When the decomposition of adsorbed SiH2Cl2 to adsorbed SiH2Cl and adsorbed Cl on silicon-terminated Mo3Si(110) with 8.9 preadsorbed silicon atoms per square nanometer (1.35 nm² surface supercell) is calculated with rev-vdW-DF2 (remark: not checked against measurements), the reaction energy with each species adsorbed separately is -0.89 eV.
We ran rev-vdW-DF2//r2SCAN+rVV10 on the etch step (*N)2(*NH)Si(NH2) + HCl(g) → (*N)2(*NH)SiCl + NH3(g) (HCl replacing NH2) on Si3N4(0001) (β phase) covered by NH2 at 6.0 per nm² and NH at 6.0 per nm² (surface unit cell of 1.50 nm²) (remark: not checked against measurements) and found that its energy change of reaction, separated reactants to products after desorption is -0.43 eV, its final-state energy before desorption, relative to the separated reactants is -0.67 eV and its reaction energy of the product desorption step is 0.24 eV.
When the reaction Si-O + NH3 → Si-NH2 + H-O of one molecule with one Si-O bond in Hf2Si2O5N2 (amorphous) (mean of representative bonds, n = 3) is calculated with r2SCAN+rVV10 (remark: this method missed its lab check on reaction energies; a learned potential made the glass; the search is unsure in glasses with a metal; at some sites it includes a lasting rearrangement of the glass), the energy of reaction from the separated gas molecule and glass, negative when energetically favored is 0.93 eV.
When the reaction Ir(EtCp)* → Ir* + (EtCp)* on Ir(100) is calculated with rev-vdW-DF2 (remark: this method puts whole depositions too far uphill), the reaction energy with each species adsorbed separately is -0.03 eV.
When Al(CH3)3Br* → Al(CH3)2Br* + CH3* on aluminum-terminated D0₂₃-phase ZrAl3(110) is calculated with optB88-vdW//rev-vdW-DF2 (remark: this method puts whole depositions too far uphill), the reaction energy with each species adsorbed separately is -0.55 eV.
We ran RPBE//r2SCAN+rVV10 on the reaction CH3* + H* → CH4(g) (recombinative desorption) at two bonded surface atoms (Ga-CH3 and As-H) on otherwise clean GaAs(110) under +1.5% in-plane strain (surface cell area 1.39 nm²) (remark: not checked against measurements) and found that its ΔE to the non-interacting products (reaction energy) is -0.65 eV, its E_rxn, adsorbed final state, no desorption is -0.51 eV and its E_des (product) is -0.13 eV.
We ran r2SCAN+rVV10 on the etch step ClF(g) → Cl (on the site's own Si) + F (on a further Si and a further Si), with the surface's Si-Si parted (the first reaction of ClF near the Si-Si dimer bond of (*Si)2(*SiF)SiF) on (2×1)-reconstructed Si(100) surface with each dimer atom capped by a single F (1.18 nm² supercell) (remark: not checked against measurements) and found that its reaction energy from separated reactants to product is -3.94 eV.
When the etch step (*Ge)GeH3 + *Ge-H → *Ge + *Ge + GeH4(g) (GeH4 leaving, with a neighbour's H; once the site has reacted with 2 H2) on Si0.5Ge0.5(100)-2×1 with one H saturating the dangling bond of each dimer atom (1.22 nm² supercell) is calculated with RPBE//r2SCAN+rVV10 (remark: r2SCAN+rVV10 missed its lab check on desorption; may include the relief of strain in an etched pit; one random arrangement of the alloy), the net energy change of the reaction ending in isolated products is 0.37 eV and the energy required to desorb the volatile reaction product is -0.19 eV.
We ran optB88-vdW//rev-vdW-DF2 on the surface reaction SiClN(CH3)2_ads → N(CH3)2_ads + SiCl_ads on Mo5Si3(110), Si termination (remark: not checked against measurements) and found that its reaction energy with each species adsorbed separately is -0.29 eV.
When the reaction Si-O + H2 → Si-H + H-O of one molecule with one Si-O bond in ZrSiO4 (amorphous) (for cleavage of an individual 1.61 Å Si–O bond chosen for a low-lying transition state, target Si bearing 4 O, departing O shared by 1 Si and 1 Zr, bridging angle 126°) is calculated with r2SCAN+rVV10 (remark: this method missed its lab check on reaction energies; a learned potential made the glass; the search is unsure in glasses with a metal; the attacked bond doesn't fully break), the energy of reaction from the separated gas molecule and glass, negative when energetically favored is 0.89 eV.
We ran r2SCAN+rVV10//rev-vdW-DF2 on decomposition of adsorbed Mo(PF3)6 to adsorbed Mo(PF3)5 and adsorbed PF3 on Mo(110) with 6.8 preadsorbed O atoms per nm² (1.75 nm² surface supercell) (remark: this method puts whole depositions too far uphill; a bond is so stretched that an adsorbate may be little more than its pieces) and found that its reaction energy with each species adsorbed separately is -1.38 eV.
When the reaction AlH2(hfac)* → AlH2* + hfac* on Al/Cu-terminated θ-CuAl2(101) (hfac: hexafluoroacetylacetonate) is calculated with optB88-vdW//rev-vdW-DF2 (remark: this method puts whole depositions too far uphill; the surface itself rearranges), the reaction energy with each species adsorbed separately is 0.75 eV.
We ran rev-vdW-DF2//r2SCAN+rVV10 on the reaction O-TiCl3* + H2O → O-TiCl2(OH)* + HCl (co-reactant's ligand exchange; following O-H* + TiCl4 → O-TiCl3* + HCl; the grafted Ti is bonded to one O and one OH of the surface) on hydroxylated anatase TiO2(001) surface with a terminal OH density of 4.7 nm⁻² (surface cell area 1.28 nm²) (remark: not checked against measurements) and found that its energy change from the separated reactants to the separated products, at the energetically preferred site found is -0.34 eV.
We ran r2SCAN+rVV10//rev-vdW-DF2 on the elementary step Ta(CH3O)4(NH2)(ad) → Ta(CH3O)3(NH2)(ad) + CH3O(ad) on ε-TaN(10-11) terminated by N atoms (remark: this method puts whole depositions too far uphill; a bond is so stretched that an adsorbate may be little more than its pieces) and found that its reaction energy with each species adsorbed separately is -1.36 eV.
We ran optB88-vdW//rev-vdW-DF2 on the surface reaction SiBrCl_ads → SiCl_ads + Br_ads on tetragonal MoSi2(110) terminated by both Mo and Si atoms (remark: not checked against measurements) and found that its reaction energy with each species adsorbed separately is -0.34 eV.
When the reaction SiHCl3* → SiHCl2* + Cl* on Si-terminated NbSi2(10-12) precovered with 7.8 CH3 per nm² (1.53 nm² cell) is calculated with rev-vdW-DF2 (remark: not checked against measurements; the surface itself rearranges; may include a further rebuilding of the surface), the reaction energy with each species adsorbed separately is -0.29 eV.